First-principles data

crystal	system	method	remark	IR intensity per cell from the dynamic dipole normal to the surface [km/mol]
alpha-cristobalite SiO₂ (101) surface carrying 4.9 × 10¹⁴ single silanols/cm²	band of the bend of CH bonded to two C and Hf (mixed with the C-C stretch of CH bonded to two C and Hf; the 4th highest in wavenumber of 6 such; 4 modes per cell) at the reacting site after the step O-H* + HfCp2Cl2 → O-Hf(C5H5)2Cl* + HCl, cell area 1.6 nm²	rev-vdW-DF2	not checked against measurements; the product may have lower forms	27